Calculated properties

When the aqueous cleavage of the Ge-Si bond of Ge(OH)3-SiH3 (a cluster model of SiGe) by OH⁻ (3 further explicit waters, etchant at 1 mol/L, associative path) is calculated with PBE0-D3(BJ)/SMD//B3LYP-D4 (remark: this method missed its lab check), the ΔG of the product complex vs. separated reactants (25 °C) is -12.0 kJ/mol.

When the aqueous cleavage of the Si-H bond of Si(OSiH3)3-H (a cluster model of silicon's native oxide) by OH⁻ with N(CH3)4⁺ (3 further explicit waters, etchant at 1 mol/L, its parts already together, associative path) is calculated with r2SCAN-D4/SMD//B3LYP-D4 (remark: this method missed its lab check), the ΔG of the product complex vs. separated reactants (25 °C) is -104.4 kJ/mol.

When the aqueous cleavage of the Ti-O bond of TiF3-OTi(OH)3 (a cluster model of TiO2) by F⁻ (3 further explicit waters, etchant at 1 mol/L, a path on which the metal first binds the new group) is calculated with r2SCAN-D4/SMD//B3LYP-D4 (remark: this method missed its lab check; includes the metal's uptake of water; the metal may hold too few waters; forms with a further bridge, which can be much lower, were left out), the ΔG of the product complex vs. separated reactants (25 °C) is -37.5 kJ/mol.

When HF-induced Si–N bond scission at the Si(NH₂)₂-NH unit of the silicon nitride model ring Si(NH₂)₂NH(SiH₂NH) in water (3 further explicit waters, etchant at 1 mol/L, associative path) is calculated with LC-ωPBE-D3(BJ)/SMD//B3LYP-D4 (remark: this method missed its lab check), the ΔG of the product complex vs. separated reactants (25 °C) is -144.3 kJ/mol.

When Si(SiH₃)₂(OH)-SiH₃ + HF + H₃O⁺ (aqueous Si–Si cleavage, Si cluster model) (3 further explicit waters, etchant at 1 mol/L, its parts already together, associative path) is calculated with PBE0-D3(BJ)/SMD//B3LYP-D4 (remark: this method missed its lab check; a structure keeps a stray imaginary mode), the ΔG of the product complex vs. separated reactants (25 °C) is -63.6 kJ/mol.

When the aqueous cleavage of the Si-N bond of Si(NH2)2-NH in the ring Si(NH2)2NH(SiH2NH) (a cluster model of silicon nitride) by water (helped by H3PO4) (3 further explicit waters, etchant at 1 mol/L, associative path) is calculated with ωB97M-V/SMD//B3LYP-D4 (remark: this method missed its lab check), the ΔG of the product complex vs. separated reactants (25 °C) is -152.4 kJ/mol.

When the breaking of the silicon-silicon bond in Si(OH)₃-SiH₂OH (a molecular model of silicon) by HF under aqueous conditions (3 further explicit waters, etchant at 1 mol/L, associative path) is calculated with r2SCAN-D4/SMD//B3LYP-D4 (remark: this method missed its lab check), the ΔG of the product complex vs. separated reactants (25 °C) is -132.0 kJ/mol.

We ran ωB97M-V/SMD//B3LYP-D4 on the aqueous Ge(GeH₃)₂F–H + F⁻ reaction (Ge–H scission, cluster model of germanium) (3 further explicit waters, etchant at 1 mol/L, associative path) (remark: this method missed its lab check; a structure keeps a stray imaginary mode) and found that its ΔG of the product complex vs. separated reactants (25 °C) is 7.7 kJ/mol.

We ran LC-ωPBE-D3(BJ)/SMD//B3LYP-D4 on the cleavage of the Ga–O bond by H₃PO₄ in water for the GaF₂(H₂O)-OGa(OH)₂(H₂O) cluster model of Ga₂O₃ (3 further explicit waters, etchant at 1 mol/L, a path on which the metal first binds the new group) (remark: this method missed its lab check; includes the metal's uptake of water; the metal may hold too few waters; forms with a further bridge, which can be much lower, were left out) and found that its ΔG of the product complex vs. separated reactants (25 °C) is -16.2 kJ/mol.

When the aqueous cleavage of the Si-Si bond of SiF-Si across the dimer of a nine-atom cage cut from Si(100) and capped with H (a cluster model of silicon) by OH⁻ (3 further explicit waters, etchant at 1 mol/L, associative path) is calculated with PBE0-D3(BJ)/SMD//B3LYP-D4 (remark: this method missed its lab check), the ΔG of the product complex vs. separated reactants (25 °C) is -89.0 kJ/mol.

We ran LC-ωPBE-D3(BJ)/SMD//B3LYP-D4 on the H₃PO₄-assisted hydrolysis of the Si–N bond of Si(OH)₂-NH in the Si(OH)₂NH(SiH₂NH)₃ ring (a silicon nitride cluster model) in aqueous solution (3 further explicit waters, etchant at 1 mol/L, associative path) (remark: this method missed its lab check) and found that its ΔG of the product complex vs. separated reactants (25 °C) is -18.1 kJ/mol.

We ran DLPNO-CCSD(T)/CBS//B3LYP-D4 plus ωB97M-V/SMD solvation on the water-induced splitting of the Si–N linkage of Si(NH₂)₂F-NHSiH₃ (a molecular model of silicon nitride) in aqueous media (no further explicit waters, etchant at 1 mol/L, associative path) (remark: this method missed its lab check) and found that its ΔG of the product complex vs. separated reactants (25 °C) is -19.9 kJ/mol.

When the aqueous cleavage of the Sn-O bond of Sn(OH)3-OGa(OH)2(H2O) (a cluster model of an oxide of In, Ga, Zn or Sn, such as IGZO or ITO) by HCl (3 further explicit waters, etchant at 1 mol/L, its parts already together, a path on which the metal first binds the new group) is calculated with LC-ωPBE-D3(BJ)/SMD//B3LYP-D4 (remark: this method missed its lab check; includes the metal's uptake of water; the metal may hold too few waters; forms with a further bridge, which can be much lower, were left out), the ΔG of the product complex vs. separated reactants (25 °C) is -71.6 kJ/mol.

We ran ωB97M-V/SMD//B3LYP-D4 on the Si–N scission of a water-solvated silicon nitride cluster (Si(NHSiH₃)₂(OH)-NHSiH₃) by HF in combination with the H₃O⁺ cation (3 further explicit waters, etchant at 1 mol/L, its parts already together, associative path) (remark: this method missed its lab check) and found that its ΔG of the product complex vs. separated reactants (25 °C) is -60.7 kJ/mol.

We ran LC-ωPBE-D3(BJ)/SMD//B3LYP-D4 on the aqueous cleavage of the Hf-O bond of HfF3-OSi(OH)3 (a cluster model of a silicate of Hf) by H2O2 (keeping its O-O bond) (3 further explicit waters, etchant at 1 mol/L, a path on which the metal first binds the new group) (remark: this method missed its lab check; includes the metal's uptake of water; the metal may hold too few waters; forms with a further bridge, which can be much lower, were left out) and found that its ΔG of the product complex vs. separated reactants (25 °C) is -57.4 kJ/mol.

We ran PBE0-D3(BJ)/SMD//B3LYP-D4 on Si–Si bond scission by NH₂O⁻ in water for the silicon model cluster SiH₂(SiH₃)–SiH₃ (3 further explicit waters, etchant at 1 mol/L, associative path) (remark: this method missed its lab check) and found that its ΔG of the product complex vs. separated reactants (25 °C) is -36.8 kJ/mol.